Calculated properties

| crystal | system | theory | remark | result |
|---|---|---|---|---|
| aqueous conversion of [CrOF4(H2O)] (distorted octahedral, singlet) to [CrOF4] (square pyramidal, singlet) | water in the balanced reaction taken as liquid | ωB97M-V/SMD//B3LYP-D4 with no outer waters | not checked against measurements | ΔG⦵ at 25 °C 4.1 kJ/mol |
| freestanding HfO2 membrane with (011) faces and 8 cation layers, derived from the monoclinic P21/c polymorph | with 1 adsorbed HF per face in a 37 Å² surface unit cell | LDA on r2SCAN+rVV10 geometries | not checked against measurements | γ_surf (mean of both faces, relative to the crystal and free HF at 0 K) 0.5 J m-2; E_rel w.r.t. monoclinic P21/c bulk and HF(g) at 0 K 154.0 meV per cation; adsorption energy per HF relative to the bare film (negative if favorable) -3.030 eV |
| melt-quenched amorphous InGaZnO4 (quench rate 3 K/ps) | O atom (neighbours Ga at 1.80 Å (which has 4 O), Zn at 1.99 Å (4 O), In at 2.16 Å (6 O)), melt-quench model no. 2, without defects, 1 eV smearing, energy calibration from the experimental ZnO peak position | LAK with a full core hole on r2SCAN geometries | such values missed their lab check; a learned potential made the glass | leading-edge position of the O K-edge XAS at σ_abs = 0.25 Mb 532.07 eV; center of gravity of the O K-edge absorption from 528 to 548 eV 538.47 eV; position of the 1st of 3 absorption peaks at the O K edge 533.9 eV; position of the 2nd of 3 oxygen K-edge absorption peaks 537.7 eV; energy of the 3rd of 3 peaks in the O K-edge XAS spectrum 546.3 eV |
| gaseous IrH(CO) | name: carbonylhydridoiridium | PBE0-D3(BJ)//ωB97X-D3(BJ) | not checked against measurements | vertical ionization potential 8.31 eV; adiabatic ionization energy 8.27 eV; electron affinity at the fixed neutral geometry 1.06 eV; vertical detachment energy (VDE) of the anion 2.59 eV |